Simulation summary

* monoclinic HfZr2Se6 [C2/m]: PBE+D3(BJ) shortest distance from Hf to its first shell of neighbours 2.664 Å, longest distance from Hf to its first shell of neighbours 2.669 Å
* monoclinic HfZrTi2Si4 [Pm]: DFT (PBE) shortest distance from Hf to its first shell of neighbours 2.668 Å, longest distance from Hf to its first shell of neighbours 2.841 Å
* monoclinic AgCrHfS4 [P2/m]: DFT (PBEsol) shortest distance from Hf to its first shell of neighbours 2.506 Å, longest distance from Hf to its first shell of neighbours 2.509 Å
* HfWO4 [Pc]: DFT (PBEsol) shortest distance from Hf to its first shell of neighbours 2.038 Å, longest distance from Hf to its first shell of neighbours 2.168 Å
* monoclinic HfZrO4 [Pc]: DFT (PBE) shortest distance from Hf to its first shell of neighbours 2.056 Å, longest distance from Hf to its first shell of neighbours 2.276 Å
* Hf2TiVN4 [P2/m]: DFT (PBE) shortest distance from Hf to its first shell of neighbours 2.218 Å, longest distance from Hf to its first shell of neighbours 2.228 Å
* monoclinic HfGe2Si3N8 [Cm]: DFT (PBEsol) shortest distance from Hf to its first shell of neighbours 2.068 Å, longest distance from Hf to its first shell of neighbours 2.129 Å
* monoclinic Hf3Ta2S2Se8 [Cm]: PBE+D3(BJ) shortest distance from Hf to its first shell of neighbours 2.501 Å, longest distance from Hf to its first shell of neighbours 2.715 Å